Simulation summary

crystal & case & theory & remark & result \\
\hline
bilayer ZnBr$_{2}$ on SnSe$_{2}$ (CdI$_{2}$-type, parallel, AbC BcA) & anion positions in capital letters, lowest plane first, strained to remove the lattice mismatch & optB86b-vdW & not checked against measurements & out-of-plane potential difference (top minus bottom, in vacuum) 97.6 mV; interlayer shear mode (SM) frequency for rigid layers 12.6 cm^-1; layer-breathing mode (LBM) frequency for rigid layers 27.1 cm^-1 \\
extra cobalt atom in H-free silicon oxycarbide glass containing 9% C & most stable site in each amorphous cell, cell-averaged & PBEsol on r²SCAN geometries & not checked against measurements; the glass is a bond-switching model & (+2/+1) level relative to the valence band maximum 0.94 eV \\
zinc-blende CdTe & F diffusing interstitially, path: the lowest for long-range travel, charge -1 & r²SCAN & not checked against measurements & migration energy ΔE$_{m}$ 0.97 eV; ΔV$_{m}$ (> 0 if the migration barrier rises under compression) -3.1 Å³; rate of change of the diffusion barrier with equibiaxial tensile strain in the (001) plane, lowest value over orientations -25 meV/%; highest slope of migration energy vs. tensile biaxial strain in the (001) plane among hop orientations 20 meV/%; lower limit over orientations of the slope of hopping barrier versus tensile strain, uniaxial loading along [110] -40 meV/%; max. dE_m/dε over orientations (uniaxial stress ∥ [110], tensile ε > 0) 16 meV/% \\
model 3 of an O vacancy near the interface of SiO$_{2}$ on polar 4H-SiC faces & 4.4 Å into amorphous SiO$_{2}$ from interface 2, C face (000$\bar{1}$) of 4H-SiC against SiO$_{2}$, site bonded to 2 Si, E$_{F}$ at the 4H-SiC VBM, O$_{2}$ molecule reference & HISS & one site in one model; not checked against measurements & defect formation energy E$_{f}$ for q = +2 6.02 eV; defect formation energy E$_{f}$ for q = +1 6.87 eV; defect formation energy E$_{f}$ for q = 0 5.67 eV \\
chlorine-terminated silicon (111) with one chlorine atom on each outermost silicon atom & reacted ClF3 (split into Cl (on Si), 2 × F (on Si) and Cl2FSi (with Cl2Si from the slab, with no bond to the surface)), adsorbed at a surface density of 0.87 × 10¹⁴ per cm² & r²SCAN on r²SCAN+rVV10 geometries & other products may be lower & adsorbate-induced VL shift vs. the surface before adsorption -0.14 eV \\
vacancy on the Ga site near the interface of HfO$_{2}$ and GaN (0001) & d = 4.2 Å from interface 2 into GaN, (000$\bar{1}$) N-face of GaN abutting HfO$_{2}$, NN: 4 N & TASK & one site in one model; a metastable level in HSE06; the same calculation in HSE06 missed its lab check & ε(0/-1) − E$_{VBM}$, GaN 0.82 eV \\
Nb3 cluster adsorbed on clean TaC(100) & most stable cluster geometry obtained, surface reaction not included & GGA-PBEsol & the same calculation in r2SCAN+rVV10 missed its lab check & binding energy per atom relative to isolated adatoms (positive = bound) 1.21 eV; E$_{detach}$ (one atom to an isolated adatom) 1.37 eV; energy per metal atom referenced to the bulk phase of the metal 1.41 eV \\
thermal Rh ALD recipe on Rh(211) with Rh(HFAC)(CO)$_{2}$ dosed first and N$_{2}$H$_{4}$ second & doses: 10 Pa for 2 s then 100 Pa for 10 s, with 5 s purges, hfac: hexafluoroacetylacetonate & a mean-field microkinetic model on rev-vdW-DF2 (worse than guessing on published processes) & this model missed its lab check; every site acts as a step edge in the model; the precursor already loosens a ligand as it lands; the model has no sink for the precursor's carbon, so any that stays limits growth; no growth of Rh, with solid C favoured; that may be false, as this functional puts deposition too far uphill; not yet steady & net Rh loading per cycle at T = 100 °C 0.056 atoms/nm² \\
H-terminated 4H-SiC(0001) (one H per surface Si atom) & etch step (*C)2SiH2 + H(g) → (*C)SiH2• + *CH (H• breaking the Si-C back bond, from the C side; once the site has reacted with 1 H2), lateral cell size: 0.98 nm² & HSE06-D3(BJ)//r²SCAN+rVV10 & not checked against measurements; on the hexagonally stacked one of this polytype's two terraces; other bonds change too & ΔE$_{rxn}$ from isolated reactants to product -0.34 eV \\
amorphous multicomponent oxide with In, Ga and Zn cations in a mole ratio of 10:1:1 & O atom (neighbours In at 2.07 Å (which has 5 O), In at 2.08 Å (5 O), In at 2.17 Å (6 O); 2.62 Å from the defect) at an O vacancy (charge 0; the missing O was bonded to 3 In and 1 Zn; nearest metals In at 2.1 Å, In at 2.1 Å, Zn at 2.6 Å, In at 2.9 Å and Zn at 3.7 Å), 1 eV broadening, energies calibrated against the measured ZnO peak & LAK with a full core hole on r²SCAN geometries & such values missed their lab check; a learned potential made the glass & O K-edge onset energy (σ = 0.25 Mb) 531.04 eV; normalized first moment of the O K-edge XAS spectrum over 528–548 eV 538.16 eV; O K-edge XAS peak position (1st of 3 peaks) 532.9 eV; photon energy of O K-edge absorption peak 2 of 3 538.3 eV; position of the 3rd of 3 oxygen K-edge X-ray absorption peaks 546.7 eV \\
amorphous indium-zinc oxide (5:1 In:Zn) & O atom (bonded to 2 In and 2 Zn at 2.08 to 2.36 Å), quenched sample no. 3, free of defects & r²SCAN & such values missed their lab check; a learned potential made the glass & C_Q(¹⁷O) -2.87 MHz; η$_{Q}$ 0.84 \\
α-cristobalite SiO2(101) with 4.9 NH2 per nm² & etch step (*O)3Si(NH2) + HF(g) → (*O)3SiF + NH3(g) (HF replacing NH2, with a neighbouring group of the surface as the proton's relay), 1.63 nm² cell & RPBE//r²SCAN+rVV10 & not checked against measurements; the surface is metastable, as it has a lower form & binding energy of the reactant to the surface (negative if bound) -0.43 eV; ΔE (separated reactants → separated products) -0.91 eV; energy of the adsorbed products relative to the separated reactants -0.90 eV; desorption energy of the gas-phase product -0.01 eV \\